Computed values

| formula | space group | case | method | result |
|---|---|---|---|---|
| lithium monoarsenide (LiAs) | P4/mmm, No. 123 | - | revPBE | density of states within about 0.2 eV of the Fermi level 0.273 states/eV per atom; Drude plasma energy (mean over directions) 8.991 eV; Drude plasma energy (in the basal plane) 10.58 eV; Drude plasma energy (along c) 4.298 eV; resistivity times mean free path, ρλ (mean over directions) 8.910 10⁻¹⁶ Ω m²; resistivity times mean free path, ρλ (in the basal plane) 6.800 10⁻¹⁶ Ω m² |
| Co1 Fe1 | P$\bar{6}$m2, No. 187 | +2% uniaxial strain along [0001], other dimensions held | MEAM (force field) | energy relative to the unstrained cell 5.347 meV/atom; uniaxial stress, positive in tension 7.295 GPa |
| Pb5 Se3 Te2 | C2/m, No. 12 | -0.5% biaxial strain in the (001) plane | PET-MAD-S 1.6 (machine-learned potential) | volume 31.6 Å³/atom |
| zirconium oxide (ZrO$_{2}$) | P4$_{2}$/nmc, No. 137 | +2% biaxial strain in the (001) plane | MACE-MPA-0 (machine-learned potential) | energy relative to the unstrained cell 14.34 meV/atom; mean in-plane stress, positive in tension 9.553 GPa |